Simulation summary

ZnZrF6 in Fm-3m, holes by HSE06 + spin-orbit coupling → highest power factor over relaxation time (300 K) 59 ×10¹⁰ W/(m K² s), highest power factor over relaxation time (600 K) 93 ×10¹⁰ W/(m K² s), highest power factor over relaxation time (900 K) 110 ×10¹⁰ W/(m K² s)
tetragonal CuHg2GaSe4 in I-42m, #121, holes by r2SCAN + spin-orbit coupling (remark: The undoped crystal's own electrons and holes change the coefficient by 10 μV/K or more up to 10¹⁹ per cm³ at 300 K, up to 10²⁰ at 600 K and up to 10²⁰ at 900 K, and the second set's often at heavier doping and lower temperature too. Those values, of which some even have their sign reversed, hang on the gap, and on giving electrons and holes the same relaxation time. r2SCAN can close a real gap) → highest power factor over relaxation time (300 K) 12 ×10¹⁰ W/(m K² s), highest power factor over relaxation time (600 K) 35 ×10¹⁰ W/(m K² s), highest power factor over relaxation time (900 K) 53 ×10¹⁰ W/(m K² s)
cubic Co8RuS8 in Fm-3m, #225 by r2SCAN → mean phonon frequency (Co) 238 cm-1, mean phonon frequency (Ru) 190 cm-1, mean phonon frequency (S) 331 cm-1
triclinic CrV(PO4)2F2 in P-1, #2, at 600 K by r2SCAN+U → median free path (heat carriers) 12 nm, median speed (heat carriers) 3.7 km/s, median lifetime (heat carriers) 3.2 ps
hexagonal LuCuSn in P6_3mc, #186 by r2SCAN + spin-orbit coupling (remark: The undoped crystal's own electrons and holes change the coefficient by 10 μV/K or more up to 10²¹ per cm³ at 300 K, up to 10²¹ at 600 K and up to 10²¹ at 900 K, and the second set's often at heavier doping and lower temperature too. Those values, of which some even have their sign reversed, hang on the overlap, and on giving electrons and holes the same relaxation time. r2SCAN can close a real gap. HSE06 gives these bands no gap) → undoped Seebeck coefficient (300 K) -11 μV/K, undoped Seebeck coefficient (600 K) -22 μV/K, undoped Seebeck coefficient (900 K) -29 μV/K
gallium-I by r2SCAN → highest phonon frequency 242 cm-1, mean phonon frequency 132 cm-1, Debye temperature of the mean phonon frequency 254 K, widest phonon gap 21 cm-1, zero point energy 24.6 meV/atom, isochoric specific heat at 298 K 0.344 J/(g K); vs observed: Debye temperature = 320 K (calorimetric, low-temperature limit)
Cs2PdC2 in P-3m1, at 300 K by r2SCAN → lattice thermal conductivity within one 100 nm grain (a) 0.96 W/(m K), lattice thermal conductivity within one 100 nm grain (b) 0.96 W/(m K), lattice thermal conductivity within one 100 nm grain (c) 9.9 W/(m K)
hexagonal TbIr3B2 in P6/mmm, #191, holes by r2SCAN + spin-orbit coupling (remark: The undoped crystal's own electrons and holes change the coefficient by 10 μV/K or more up to 10²¹ per cm³ at 300 K, up to 10²¹ at 600 K and up to 10²¹ at 900 K, and the second set's often at heavier doping and lower temperature too. Those values, of which some even have their sign reversed, hang on the overlap, and on giving electrons and holes the same relaxation time. r2SCAN can close a real gap. In the DFT code and without spin-orbit coupling, HSE06 gives these bands no gap) → Seebeck coefficient at 600 K (doping 1e+18 per cm³) -21 μV/K, Seebeck coefficient at 600 K (doping 1e+19 per cm³) -21 μV/K, Seebeck coefficient at 600 K (doping 1e+20 per cm³) -21 μV/K, Seebeck coefficient at 600 K (doping 1e+21 per cm³) -20 μV/K
Ruddlesden-Popper barium orthostannate by r2SCAN → band gap's slope at 300 K -1.10 meV/K, band gap's zero point shift -476 meV, band gap's shift at 300 K -667 meV, band gap's change from 0 to 300 K -191 meV, mean electronic permittivity 4.00
orthorhombic ordered Sr0.5Ca1.5Sn in Pmc2_1, #26, negative charge carriers (e⁻) by r2SCAN + spin-orbit coupling (remark: The undoped crystal's own electrons and holes change the coefficient by 10 μV/K or more up to 10¹⁸ per cm³ at 600 K and up to 10¹⁹ at 900 K, and the second set's often at heavier doping and lower temperature too. Those values hang on the gap, and on giving electrons and holes the same relaxation time. r2SCAN usually makes a gap too narrow. HSE06 gives these bands a gap of 0.57 eV) → highest power factor over relaxation time (300 K) 8.4 ×10¹⁰ W/(m K² s), highest power factor over relaxation time (600 K) 26 ×10¹⁰ W/(m K² s), highest power factor over relaxation time (900 K) 44 ×10¹⁰ W/(m K² s)
monoclinic Ba2Bi2O2Se3 in C2/m, #12, holes by HSE06 + spin-orbit coupling → highest power factor over relaxation time (300 K) 9.6 ×10¹⁰ W/(m K² s), highest power factor over relaxation time (600 K) 28 ×10¹⁰ W/(m K² s), highest power factor over relaxation time (900 K) 44 ×10¹⁰ W/(m K² s)
AgHf2(PO4)3 in R-3c by r2SCAN → isochoric specific heat at 298 K 0.402 J/(g K)
1T-platinum disulfide in P-3m1, #164, at 600 K by r2SCAN+rVV10 → median speed (heat carriers along the best direction) 2.7 km/s, median lifetime (heat carriers along the best direction) 21 ps
V2C in Pbcn, at 600 K by r2SCAN → median free path (heat carriers) 36 nm, median speed (heat carriers) 3.4 km/s, median lifetime (heat carriers) 13 ps
monoclinic YGeF7 in P2_1/c, #14, at 600 K by r2SCAN → lattice thermal conductivity 1.8 W/(m K), isotopically pure lattice thermal conductivity 1.8 W/(m K), lattice thermal conductivity in 100 nm grains 1.7 W/(m K), lattice thermal diffusivity 0.62 mm²/s, isochoric heat capacity 3.00 MJ/(m³ K), heat capacity weighted anharmonic linewidth percent of frequency 5.2
rhombohedral PdPt3Se8 in R-3m, #166 by r2SCAN + spin-orbit coupling (remark: The undoped crystal's own electrons and holes change the coefficient by 10 μV/K or more up to 10²⁰ per cm³ at 300 K, up to 10²⁰ at 600 K and up to 10²¹ at 900 K, and the second set's often at heavier doping and lower temperature too. Those values, of which some even have their sign reversed, hang on the overlap, and on giving electrons and holes the same relaxation time. r2SCAN can close a real gap. HSE06 gives these bands a gap of 0.06 eV) → undoped conductivity over relaxation time (300 K) 7.8 ×10¹⁸ per Ω m s, undoped conductivity over relaxation time (600 K) 12 ×10¹⁸ per Ω m s, undoped conductivity over relaxation time (900 K) 18 ×10¹⁸ per Ω m s